Calculated properties

r2SCAN+D4 run on 2H beta-GaSe finished: theoretical density = 5.00 g cm⁻³, energy relative to the most stable decomposition products = -92 meV atom⁻¹; vs measured: density 5.03 g/cm³ (hexagonal)
optB88-vdW run on TcAs2 (space group Pnnm) finished: theoretical density = 7.68 g cm⁻³, energy relative to the most stable decomposition products = 47 meV atom⁻¹, D(E_F) = 0.95 per eV per atom
r2SCAN run on Ni7Pt25 (space group R-3m) finished: theoretical density = 18.87 g cm⁻³, energy relative to the most stable decomposition products = 5 meV atom⁻¹, energy of cohesion = 5.54 eV/atom, D(E_F) = 0.82 per eV per atom
r2SCAN run on Sc4Hf2C4IBr (space group Pmma) finished: theoretical density = 6.88 g cm⁻³, energy relative to the most stable decomposition products = 26 meV atom⁻¹, energy of cohesion = 6.21 eV/atom, D(E_F) = 0.24 per eV per atom
r2SCAN run on TlPd3O4 (space group Fm-3m) finished: theoretical density = 8.77 g cm⁻³, energy relative to the most stable decomposition products = -94 meV atom⁻¹, energy of cohesion = 3.95 eV/atom; vs measured: density 8.83 g/cm³ (cubic, calculated from lattice constant, X-ray density)
r2SCAN run on Al2W3N6 (space group Cm) finished: theoretical density = 10.46 g cm⁻³, energy relative to the most stable decomposition products = 232 meV atom⁻¹, energy of cohesion = 6.18 eV/atom
r2SCAN run on Aurivillius-phase BaBi4Ti4O15 (space group Cmc2_1) finished: theoretical density = 7.45 g cm⁻³, energy relative to the most stable decomposition products = 13 meV atom⁻¹, energy of cohesion = 5.53 eV/atom; vs measured: BaBi4Ti4O15 (bismuth layer structure): density 7.473 g/cm³ (theoretical (X-ray) density)
r2SCAN+rVV10 run on SrY2HfSe6 (space group C2/m) finished: theoretical density = 5.40 g cm⁻³, energy relative to the most stable decomposition products = 64 meV atom⁻¹, energy of cohesion = 5.35 eV/atom
r2SCAN run on ZnAl (space group R-3m) finished: theoretical density = 5.08 g cm⁻³, energy relative to the most stable decomposition products = 19 meV atom⁻¹, energy of cohesion = 2.51 eV/atom, D(E_F) = 0.31 per eV per atom
PBEsol run on Ca3Y2Hf7Al2Te5 (space group I4/mmm) finished: theoretical density = 7.95 g cm⁻³, energy relative to the most stable decomposition products = 31 meV atom⁻¹, D(E_F) = 0.48 per eV per atom
r2SCAN run on CsSiTe2 (space group P1) finished: theoretical density = 3.46 g cm⁻³, energy of cohesion = 3.10 eV/atom
r2SCAN+rVV10 run on K2C2O4·H2O (space group C2/c) finished: theoretical density = 2.27 g cm⁻³, energy relative to the most stable decomposition products = 47 meV atom⁻¹, energy of cohesion = 4.84 eV/atom
r2SCAN run on Pb3CuRu4O14 (space group R-3m) finished: theoretical density = 8.22 g cm⁻³, energy relative to the most stable decomposition products = 23 meV atom⁻¹, energy of cohesion = 4.66 eV/atom, D(E_F) = 0.30 per eV per atom
r2SCAN+rVV10 run on RbBi2 (space group P6_3/mmc) finished: theoretical density = 7.63 g cm⁻³, energy relative to the most stable decomposition products = 29 meV atom⁻¹, energy of cohesion = 2.32 eV/atom, D(E_F) = 0.44 per eV per atom
r2SCAN run on MnRuIrSn (space group F-43m) finished: theoretical density = 12.71 g cm⁻³, energy relative to the most stable decomposition products = 14 meV atom⁻¹, energy of cohesion = 5.27 eV/atom, D(E_F) = 0.47 per eV per atom
r2SCAN+rVV10 run on Y4In2Se7 (space group C2/m) finished: theoretical density = 5.15 g cm⁻³, energy relative to the most stable decomposition products = 20 meV atom⁻¹, energy of cohesion = 4.96 eV/atom